Compound & Symmetry & Case & Theory & Result \\
\hline
tetragonal AlBO$_{4}$Zn & I-4, #82 & +1.6% biaxial strain in the (001) plane & DFT (PBEsol) & total (electronic + ionic) dielectric constant 7.3 \\
monoclinic yttrium pyrogermanate & C2/m, #12 & +2% biaxial strain in the (001) plane, other dimensions held & PBEsol+SOC & strain energy 10.05 meV/atom; average in-plane normal stress (+ tensile, − compressive) 5.527 GPa \\